Q: What does AM05 give for Mn9CoPt2 (P-3m1) (remark: not the ground state)?
A: The net spin moment is 0.3 μB per atom.

Q: What does WC give for LaYV2O8 (I-4m2)?
A: The calculated E_gap is 2.9 eV.

Task: estimate the vdW-DF3-opt2 result for GeTe₂ (Pbcn, orthorhombic) (+4.5% shear strain between [100] and [001]).
Answer: calculated E_gap 0.0 eV
Experiment gives GeTe2 (cubic) an optical gap of 0.7 eV (film, annealed at 200 °C, crystallised, some Te-Te bonds, Tauc plot).

Q: What does r2SCAN give for Fe₂Co (P-3m1, trigonal) (+1.5% biaxial strain in the (0001) plane)?
A: The net spin moment is 2.4 μB per atom.